Calculated properties

WC predicts that the C_N defect (next to 1 Hf and 5 Zr) in tetragonal Hf₂Zr₃NbN₆ [P4mm, no. 99] (with 16.7% carbon) has a N(E) within ~0.4 eV of EF of 0.292 states/eV per atom. DFT-HSE06 predicts that hexagonal Ni₆CoPt [P-6m2, no. 187] (remark: doubtful: the cell isn't fully relaxed) has a N(E) within ~0.4 eV of EF of 0.375 states/eV per atom, a spin polarization ratio near the Fermi energy of -42.41 % and a largest on-site spin moment of 2.365 Bohr magnetons. DFT-r2SCAN predicts that the Ta_Ti defect in tetragonal TiAu₂ [I4/mmm, no. 139] (1 of 9 replaced) has a N(E) within ~0.4 eV of EF of 0.498 states/eV per atom, a spin polarization ratio near the Fermi energy of 42.03 %, a net spin magnetic moment per cell of 5.268 Bohr magnetons and a largest on-site spin moment of 0.562 Bohr magnetons. DFT-r2SCAN predicts that orthorhombic Pd₃S [Cmcm, no. 63] has a N(E) within ~0.4 eV of EF of 0.497 states/eV per atom. DFT-HSE06 predicts that the O_N defect (site 1 of 3) in orthorhombic ordered Zr₀.₁₂₅Ti₀.₈₇₅N [Cmmm, no. 65] (1 of 16 replaced) has a N(E) within ~0.4 eV of EF of 0.329 states/eV per atom. r2SCAN+SOC gives cubic Mg₂YAg [F-43m, no. 216] a N(E) within ~0.4 eV of EF of 0.543 states/eV per atom. DFT-PBEsol gives Co2CdSi [Cmmm] (remark: doubtful: it relaxed to a cell whose proportions differ from the given one's by over 8%) a N(E) within ~0.4 eV of EF of 0.694 states/eV per atom, a GH of 88.88 GPa, an aggregate Young's modulus Y (VRH) of 228.9 GPa, a single-crystal elastic constant C11 of 327.9 GPa, a single-crystal elastic constant C12 of 112.3 GPa and a single-crystal elastic constant C13 of 121.9 GPa. revTPSS predicts that Li substituting for Si in Co3Si [P63/mmc] (25% Li) has a N(E) within ~0.4 eV of EF of 1.132 states/eV per atom, a spin polarization ratio near the Fermi energy of -64.67 %, a net spin magnetic moment per cell of 15.4 Bohr magnetons and a largest on-site spin moment of 1.546 Bohr magnetons. DFT-HSE06 gives the neutral V_Pd defect in orthorhombic Sr₂Pd₄Zn₅ [Fmmm, no. 69] (33-atom supercell) a N(E) within ~0.4 eV of EF of 0.315 states/eV per atom. r2SCAN+SOC gives tetragonal BaSrGa₂Al₂ [P4mm, no. 99] a N(E) within ~0.4 eV of EF of 0.268 states/eV per atom. DFT-r2SCAN predicts that the Fe_Mo defect in cubic TiTaMoRh [F-43m, no. 216] (1 of 8 replaced) has a N(E) within ~0.4 eV of EF of 0.549 states/eV per atom and a spin polarization ratio near the Fermi energy of 7.52 %. OFR2 predicts that the W_Fe defect (next to 4 Fe and 4 Si) in D03 Fe₃Si (1 of 24 replaced) has a N(E) within ~0.4 eV of EF of 0.813 states/eV per atom, a spin polarization ratio near the Fermi energy of -10.31 %, a net spin magnetic moment per cell of 41.77 Bohr magnetons and a largest on-site spin moment of 2.550 Bohr magnetons. DFT-HSE06 gives the Cd_Ga defect (5-fold site) in orthorhombic Ba₂Zn₄Ga₃Ge [C222, no. 21] (1 of 9 replaced) a N(E) within ~0.4 eV of EF of 0.382 states/eV per atom. HISS gives cubic PtPS [P2₁3, no. 198] a N(E) within ~0.4 eV of EF of 0.386 states/eV per atom. DFT-r2SCAN gives tetragonal La₅Ga₂Sn [I4/mcm, no. 140] a N(E) within ~0.4 eV of EF of 0.980 states/eV per atom. DFT-HSE06 gives TiTa2C2 [C2/c] a N(E) within ~0.4 eV of EF of 0.402 states/eV per atom. r2SCAN+SOC predicts that Hf2Nb3C5 [C2/m] has a N(E) within ~0.4 eV of EF of 0.280 states/eV per atom. DFT-PBEsol predicts that the neutral Pd_Al defect in tetragonal Zr₂Pd₂Cu₂GaAl [P-4m2, no. 115] (32-atom supercell) has a N(E) within ~0.4 eV of EF of 0.482 states/eV per atom. HSEsol gives the Ru_Ir defect (site 1 of 2) in orthorhombic NbWIr₃Co₃ [Amm2, no. 38] (1 of 12 replaced) a N(E) within ~0.4 eV of EF of 0.304 states/eV per atom, a spin polarization ratio near the Fermi energy of -3.81 %, a net spin magnetic moment per cell of 13.9 Bohr magnetons and a largest on-site spin moment of 1.862 Bohr magnetons. rev-vdW-DF2 gives the neutral Sn_La defect in tetragonal LaSnSe [P4/nmm, no. 129] (24-atom supercell) a N(E) within ~0.4 eV of EF of 0.486 states/eV per atom. DFT (LDA) gives the neutral Sb_Ti defect (14-fold site) in hexagonal Ti₆CoSb₂ [P-62m, no. 189] (27-atom supercell) a N(E) within ~0.4 eV of EF of 0.917 states/eV per atom. HSEsol gives a neutral Ga vacancy (next to 8 Ga and 4 Mg) in MgZnGa6 [P4/mmm] (32-atom cell) a N(E) within ~0.4 eV of EF of 0.339 states/eV per atom. optB88-vdW predicts that alpha-SnO has a N(E) within ~0.4 eV of EF of 0.048 states/eV per atom. DFT-r2SCAN predicts that the neutral Ta_Ru defect in hexagonal Ta₂RuAl₃ [P6₃/mmc, no. 194] (36-atom supercell) has a N(E) within ~0.4 eV of EF of 0.604 states/eV per atom.